ordered Ga₀.₂₅Al₀.₇₅Sb [#215], p-type transport by r2SCAN + SOC (remark: The undoped crystal's own electrons and holes change the coefficient by 10 μV/K or more up to 10¹⁸ per cm³ at 900 K, and the second set's often at heavier doping and lower temperature too. Those values hang on the gap, and on giving electrons and holes the same relaxation time. r2SCAN usually makes a gap too narrow. HSE06 gives these bands a gap of 0.90 eV) -> thermopower at 600 K for a doping level of 1e+18 cm⁻³ 517 μV K⁻¹, thermopower at 600 K for a doping level of 1e+19 cm⁻³ 327 μV K⁻¹, thermopower at 600 K for a doping level of 1e+20 cm⁻³ 153 μV K⁻¹, thermopower at 600 K for a doping level of 1e+21 cm⁻³ 55 μV K⁻¹